crystal	space group	functional	calculated direct bandgap Eg,dir (G0W0 with SOC) [eV]	calculated G₀W₀+SOC gap difference Eg(direct) − Eg(fundamental) [eV]
InGa2N3	Cmc2_1	G0W0 from r²SCAN (with r²SCAN's spin-orbit coupling added)	2.28	0.00
potassium tetratitanate	C2/m	G0W0 from r²SCAN	5.38	0.05
Cs2Te2	Pbam	G0W0 from r²SCAN (with r²SCAN's spin-orbit coupling added)	2.58	0.09
Mg3Te2Se	Cc	G0W0 from r²SCAN (with r²SCAN's spin-orbit coupling added)	3.85	0.00
orthorhombic indium orthovanadate	-	G0W0 from r²SCAN (with r²SCAN's spin-orbit coupling added)	5.37	0.00
chalcopyrite-type BeSiP2	-	G0W0 from r²SCAN	2.11	0.00
Mg5(AsO4)3F	P6_3/m	G0W0 from r²SCAN (with r²SCAN's spin-orbit coupling added)	7.21	0.15
anhydrous magnesium perchlorate	P2_1/c	G0W0 from r²SCAN	10.18	0.04
CsScO2	Fd-3m	G0W0 from r²SCAN (with r²SCAN's spin-orbit coupling added)	5.23	0.00
AcGaO3	Pm-3m	G0W0 from r²SCAN (with r²SCAN's spin-orbit coupling added)	5.57	0.00
SiSeS	P21/c	G0W0 from r²SCAN (with r²SCAN's spin-orbit coupling added)	4.50	0.05
Ca5Sn2As6	Pbam	G0W0 from r²SCAN (with r²SCAN's spin-orbit coupling added)	1.04	0.04